Calculated properties

Formula  Space group  Case  Method  Remark  Result
bare SnO₂(110) in the rutile structure  -  ordered monolayer of the carboxylic acid C13H26O2 (R-COOH → RCOO* + H*, R = dodecyl, H* on a surface anion), 4.66 molecules per nm², 2 per cell  optB88-vdW on rev-vdW-DF2 geometries  not checked against measurements; sensitive to the slab's thickness; not every molecule is bonded to the surface; protons moved, so the layer isn't quite the equation's product  reaction energy per molecule (from the uncoated surface and the gas, negative if favourable) -3.27 eV
α-cristobalite SiO₂(101) at a surface fluorine coverage of 4.9 nm⁻²  -  C atom (bonded to 3 H and Si; one of 2 alike) of intact adsorbed SiMe2(NMe2)2, coverage 0.61 per nm²  r2SCAN on r2SCAN+rVV10 geometries  -  Bader charge of C (ground state) -0.76 e; Bader charge of C (with the core hole, counting its charge) -1.40 e; adsorbate's gain of Bader electrons with the core hole (which overstates the charge transfer) 0.06
dimolybdenum carbide  Pbcn, #60  solute Na atoms, rich limits set by the pure elements or spontaneous vacancies, ignoring other compounds  r²SCAN  this method missed its lab check  equilibrium activation energy of diffusion by Mo vacancies, from its most stable site (Mo-rich) 5.16 eV; equilibrium activation energy of diffusion by Mo vacancies, from its most stable site (C-rich) 4.91 eV
AlN:Be,Sn (12.5 and 12.5 cat%, respectively), layered hexagonal structure with the layers fixed flat  -  stress-free, one quasi-random Al36Be6Sn6N48 cell  r2SCAN+rVV10  -  volume per cation site 20.27 Å³; c/a ratio 1.324
cubic yttria  -  Coᵢ center  DD-RSH-CAM  a lower state may be missing; less sure for a partly filled d or f shell; an unsure finite-size correction; a charge may not be stable; the carriers may be the host's own; the host's gap may be too wide; this method missed its lab check  transition level above valence band (+5/+4) 0.54 eV; transition level below conduction band (+5/+4) 6.54 eV
hexagonal lanthana  -  Zr_La center, charge 0, spin 1/2, about Cs symmetry, nucleus: La with 7 O at 2.34 to 2.77 Å, 6.4 Å from the atom with the most spin, mean of 2 alike  HSE  this charge is never the stable one  net spin on the atom (in its Voronoi cell) 0.003 electrons; net d spin on the atom (in its PAW sphere) 0.002 electrons; net f spin on the atom (in its PAW sphere) 0.001 electrons
aqueous oxidation of the Si-Si bond of Si(OH)-Si at a corner of a ten-atom cage cut from silicon and capped with H, as on a (111) face (a cluster model of silicon) by peracetic acid with HF  -  3 further explicit waters, etchant at 1 mol/L, its parts already together, an alternative to the lowest path found, one-step oxidation  ωB97M-V/SMD//B3LYP-D4  this method missed its lab check  Gibbs energy barrier at 25 °C (largest rise from the reactants or any minimum reached first) 95.2 kJ/mol
C on O's site with added H near the interface of amorphous HfO2 on amorphous InGa3Zn2O8  -  6.8 Å into the amorphous InGa3Zn2O8 from interface 2  TASK  one site in one model; shallow levels aren't counted; the passivant doesn't stay bonded at the defect; includes a wider rearrangement of the stack  stable charge with the Fermi level at the VBM of amorphous InGa3Zn2O8 7 e; stable charge with the Fermi level at the CBM of amorphous InGa3Zn2O8 -1 e
H-covered Ge(001)-2×1  -  reaction CH3(g) + H* → CH4(g) (abstraction by a radical) at a surface Ge atom, 2.56 nm² cell  transition-state theory on HSE06-D3(BJ)//r2SCAN+rVV10 with a CCSD(T) cluster correction  r2SCAN+rVV10 missed its lab check on barriers  log10 of the rate of crossing the barrier in s⁻¹ (from the gas at 1 Torr, per free site, 300 °C) 3.8; log10 of the rate of crossing the barrier in s⁻¹ (from the gas at 1 Torr, per free site, 400 °C) 3.9; log10 of the rate of crossing the barrier in s⁻¹ (from the gas at 1 Torr, per free site, 500 °C) 4.0
W-for-Si substitution near the Si₄O₅N₂/Si(001) interface  -  1.4 Å into the amorphous Si4O5N2 from interface 2, at a site bonded to 1 N + 3 O  r²SCAN  one site in one model; one charge is only metastable; includes a wider rearrangement of the stack; its rebonding leaves an atom further out short of a bond; the same calculation in HSE06 missed its lab check  transition level above valence band of Si (-1/-2) 1.16 eV
cyclo[CH(O)CHCHCHCH](ads) + O(ads) → cyclo[CCHCH(O)CHCH](ads) + OH(ads) on Rh(100)  -  -  harmonic transition-state theory on RPBE//rev-vdW-DF2  -  log10 of the forward rate constant in s⁻¹ (200 °C, per site at unit coverages) -2.4; log10 of the forward rate constant in s⁻¹ (300 °C, per site at unit coverages) 0.3; log10 of the forward rate constant in s⁻¹ (400 °C, per site at unit coverages) 2.1; log10 of the backward rate constant in s⁻¹ (300 °C, per site at unit coverages) 3.8
gaseous Zr(NMe2)  -  name: (dimethylamido)zirconium  binary-encounter-Bethe (BEB) theory on G0W0 levels//ωB97X-D3(BJ)  not checked against measurements; a ground state's spin is unsure  total electron-impact ionization cross section at 8 eV 1.92 Å²; total electron-impact ionization cross section at 10 eV 3.67 Å²; total electron-impact ionization cross section at 12 eV 5.19 Å²; total electron-impact ionization cross section at 15 eV 7.15 Å²; total electron-impact ionization cross section at 20 eV 10.2 Å²; total electron-impact ionization cross section at 30 eV 13.7 Å²
a single Co adatom on Pt(111) under 1.5% of biaxial tension  -  -  GGA-PBEsol  not checked against measurements  hopping diffusion barrier in the easiest direction 0.273 eV
4H-silicon carbide  -  Sc_Si-Ti_Si, 4H polytype, charge 0, spin 1/2, on the quasi-cubic site of Si and the quasi-cubic site of Si, about C1 symmetry, nucleus: Si with 4 C at 1.87 to 1.88 Å, 1.87 Å from the atom with the most spin  r2SCAN on HSE06 geometries  -  net spin on the atom (in its Voronoi cell) -0.001 electrons
ferroelectric LN  R3c, #161  Cu_Nb center  DD-RSH-CAM  -  distance from the Cu atom to its nearest neighbour, O (charge +4) 1.85 Å; displacement of the Cu atom from the lattice site (charge +4) 0.78 Å; distance from the Cu atom to its nearest neighbour, O (charge +3) 1.86 Å; displacement of the Cu atom from the lattice site (charge +3) 0.74 Å; distance from the Cu atom to its nearest neighbour, O (charge +1) 1.94 Å; displacement of the Cu atom from the lattice site (charge +1) 0.56 Å
Hf₀.₅Zr₀.₅O₂ (polar orthorhombic Pca2₁) doped with Gd on 12.5% of the cation sublattice and charge-balanced by vacancies on 3.12% of O sites  -  clamped to the polar phase's (001) plane at -2% biaxial strain, in its own lowest orientation, one quasi-random Hf14Zr14Gd4O62 cell  r2SCAN+rVV10  -  volume per cation site 34.15 Å³; mean in-plane stress (positive if tensile) -2.7 GPa
silicon  -  Au_Si-Liᵢ, net spin 1 μB at charge -1 and 0 μB at charge -2  HISS  this method missed its lab check  transition level above valence band (-1/-2) 1.33 eV; transition level below conduction band (-1/-2) 0.09 eV
beta-silicon nitride  P6₃/m, #176  Ge_Si-P_Si, net spin 0 μB at charge +1 and 1 μB at charge 0  DD-r2SCAN  one charge is never the lowest (negative U); such values missed their lab check  emission width at 0 K (hole capture at charge 0) 0.70 eV
NiSi(010) slab with one Ag atom substituted at the Ni site 0.1 Å below its Ni/Si-terminated surface  -  axes b < a < c  rev-vdW-DF2  -  height of Ag above the clean surface's top atoms 0.40 Å; displacement of Ag from the lattice site 0.50 Å; distance from Ag to the nearest Si 2.57 Å; distance from Ag to the nearest Ni 2.70 Å; Bader charge of Ag -0.12 e; largest displacement of a host atom 0.47 Å
amorphous InGaO_x (In/Ga = 1/2)  -  Ga atom (neighbours O at 1.82, 1.88, 1.91 and 1.92 Å; nearest metal Ga at 2.99 Å; 2.25 Å from the defect) at an O vacancy (charge +2; the missing O was bonded to 3 Ga; nearest metals Ga at 2.0 Å, Ga at 2.1 Å, Ga at 2.2 Å, In at 3.2 Å and Ga at 3.7 Å)  HSE06 ΔSCF on r2SCAN geometries  not checked against measurements; a learned potential made the glass; includes a lasting rearrangement of the glass; without the cell's charged background, about 0.2 eV higher per unit of positive charge  core-level Ga 2p binding-energy shift (relative to its element's mean in the defect-free film) 0.89 eV
clean Ta(110) surface  -  Cl atom (in Cl4W; bonded to W, and to 3 Ta of the surface; one of 4 alike) of the adsorbed product of the step WCl5 → WCl4* + Cl*, coverage 0.81 per nm²  r2SCAN ΔSCF on r2SCAN+rVV10 geometries  not checked against measurements; the product may have lower forms  core-level Cl 2p3/2 binding-energy shift (relative to Cl bonded to H in gaseous HCl, after adding the adsorbate-free surface's work function) -2.28 eV; initial-state part of the Cl 2p3/2 shift (relative to Cl bonded to H in gaseous HCl, after adding the adsorbate-free surface's work function) 2.11 eV; final-state (screening) part of the Cl 2p3/2 shift (relative to Cl bonded to H in gaseous HCl, after adding the adsorbate-free surface's work function) -4.39 eV
single H substituting for one O in amorphous In–Hf oxide of composition In:Hf = 5:1  -  charge -1, with H bonded to In at 1.89 Å, Hf at 2.03 Å, In at 2.29 Å, and 2.37 Å from the nearest O  r²SCAN  a learned potential made the glass; this method's wavenumbers just missed their lab check  highest harmonic wavenumber of H 1368 cm-1; Bader charge of H -0.54 e
H₃PO₄-aided aqueous reaction of water with the SiBN model cluster Si(NH₂)₃-NHBH₂ that breaks the Si–N bond  -  3 further explicit waters, etchant at 1 mol/L, associative path  PBE0-D3(BJ)/SMD//B3LYP-D4  this method missed its lab check; the change with temperature is unreliable; probably overstates the barrier, as another protonated group would leave first; ωB97M-V's Si-N barriers are far below those from measured etch rates  log10 of the Eyring rate per bond in s⁻¹ (80 °C, 1 mol/L of etchant) -1.6; log10 of the Eyring rate per bond in s⁻¹ (160 °C, 1 mol/L of etchant) 1.2
rutile germania  -  As_Ge-Si_Ge, charge -1, atom: O with 1 Si at 1.74 Å, 1 Ge at 1.88 Å and 1 As at 2.05 Å, 1.7 Å from the defect  PBEsol ΔSCF on r2SCAN geometries  such values missed their lab check  core-level O 1s binding-energy shift (relative to the perfect crystal) -0.94 eV